DFT results

Compound; Space group; Case; Functional; Remark; Result
CsRbH₂Cl₄; I422; -; BEEF-vdW; -; average electron effective mass 0.46 m₀
Ga₂CS; I4̄2d; -; HSEsol; -; V/N 15.4 Å3/atom
ScCoBC; Pmc2₁; -; AM05; doubtful: it includes the strain energy of another functional's geometry; formation energy from the elements -0.34 eV/atom
K2HgSiSe4; I-42m; -; LDA; -; formation energy from the elements -0.79 eV/atom
Pd₃NiAu₂; P4/mmm; AFM, alternating (001) planes; PBEsol+SOC; -; "density of electronic states g(E) within roughly 0.4 eV on either side of the Fermi level 1.019 states/eV per atom; maximum atom-resolved spin moment 0.810 μB; largest magnitude of the atomic orbital moment μL 0.096 μB; energy with respect to the ferromagnetically initialized state 0.77 meV per Ni atom"
ordered AlI₀.₅Br₀.₅; C2/m; -; PET-OMAD-S+D3(BJ) (machine-learned potential); -; B0 17 GPa
Rh₂CoBi; I4/mmm; -; SevenNet-l3i5 (machine-learned potential); -; formation energy from the elements 0.13 eV/atom
Cu₂PtNiAl₄; Pmmm; -; r²SCAN; -; "ρ 7.796 g/cm³; mean NN distance 2.545 angstrom"
α-titanium aluminum carbide 312; -; -; LDA; -; density of electronic states g(E) within roughly 0.4 eV on either side of the Fermi level 0.339 states/eV per atom
Sc₃AuGa₃Ge₂; P6̄2m; -; GGA-PBEsol; -; density of electronic states g(E) within roughly 0.2 eV on either side of the Fermi level 0.535 states/eV per atom
NiPt₃Se₄; Fmmm; lattice parameters set to NiPt₃S₄ values; SCAN; doubtful: so small a gap may close between the k-points; theoretical electronic band gap 0.07 eV
Al3NO7; R3m; -; GGA-PBEsol; -; "lowest zone-centre optic mode frequency (negative when imaginary) -128.1 1/cm; ⟨ε∞⟩ 3.123; static refractive index n(0) averaged over directions 1.767; ne − no -0.085"